Simulation summary

With PET-MAD (a learned potential), we obtain for a Σ13(510) grain boundary in W (second structure) with Cl at interstitial site 1 a segregation energy normalised per defect of -4.66 eV and an excess volume per unit grain boundary area of 0.575 Å. Calculations on Sb substituting for Si in atomic layer 1 of the interface between amorphous Ti0.50Si0.50 and Si (site 4, coordinated by 2 Ti and 2 Si, sample 8) with r2SCAN (VASP, relaxed, spin orbit: False) yield a segregation energy E_seg from the bulk of -1.72 eV, an n-SBH change of -0.213 eV and a dopant-induced volume change of 7.03 Å³. Calculations on a Σ11(332) grain boundary in Mo with C in hole 3 and C for its roomy atom and O for its tight atom with PET-MAD (a learned potential) yield a segregation energy normalised per defect of -0.79 eV and an excess volume per unit grain boundary area of 1.41 Å. With PET-MAD (a learned potential), we obtain for Be diffusion via the O-Ge-O path around site 8 in SiO2/Si(110) interface model B at a strain of +2.6% (Ge on a Si⁴⁺ site, Si-O-Si bond angles of 129° and 139°) a reaction energy of the hop of -0.250 eV and a migration barrier of 0.533 eV. With HSE06 + SOC, we obtain for the As-for-Si substitution in layer 3 of a-Ti0.50(Si,Ge)0.50/Si0.5Ge0.5 interface sample 12 (site 2, NN: 2 Ge + 2 Si) a segregation energy E_seg from the bulk of -0.786 eV and an n-SBH change of -0.924 eV. Calculations on P replacing Ge in atomic layer 1 at an amorphous Ti0.50(Si,Ge)0.50 contact to Si0.5Ge0.5 (wide sample 9, site 5, coordinated by 4 Ti and 2 Ge) with r2SCAN (VASP, relaxed) yield a segregation energy E_seg from the bulk of -1.48 eV, an n-SBH change of -0.0594 eV and a dopant-induced volume change of -1.30 Å³. Calculations on AlH insertion into H3Si-OCH3 with CCSD(T) at the basis limit yield a prereactive complex binding energy of 53.47 kJ/mol, a ΔE‡ for insertion of -6.82 kJ/mol and an E(products) − E(reactants) of -165.51 kJ/mol. Calculations on a (11-22) grain boundary in Ru with S at interstitial site 1 and a vacancy at the compressed site with PET-MAD (a learned potential) yield a segregation energy normalised per defect of -1.07 eV and an excess volume per unit grain boundary area of 0.726 Å. With r2SCAN (VASP, relaxed, spin orbit: False), we obtain for Sn in a void of the film (site 2, with 2 Ti and 7 Si as neighbours) at a contact of amorphous Ti0.50Si0.50 on Si, sample 25 a segregation energy E_seg from the bulk of 0.401 eV, an n-SBH change of 0.0835 eV and a dopant-induced volume change of 13.9 Å³. With PET-MAD (a learned potential), we obtain for a (10-12) grain boundary in Ru with C in hole 3 and S for its tight atom a segregation energy normalised per defect of -0.319 eV, a grain-boundary energy γGB of 0.142 J/m2 and an excess volume per unit grain boundary area of 0.947 Å. With PET-MAD (a learned potential), we obtain for oxygen chemisorbed on a one-atom-thick lithium overlayer on the (0001) face of cadmium an O adsorption energy at 1/4 ML coverage of -5.00 eV, an O adsorption energy (θ = 1/4 → 1/2 ML) of -5.86 eV, an O adsorption energy (θ = 1/2 → 1 ML) of -3.42 eV and a perpendicular O vibrational frequency at 1/4 ML of 279 cm^-1. With PET-MAD (a learned potential), we obtain for one Ge atom moving from O to O past the Sn-substituted Si⁴⁺ site at the interface between (001) silicon and SiO2 (model A, Si-O-Si angles of 118° and 132° around site 1) under a strain of +5.0% a formation energy referenced to the atom in crystalline Si of 0.514 eV and a reaction energy of the hop of 0.955 eV.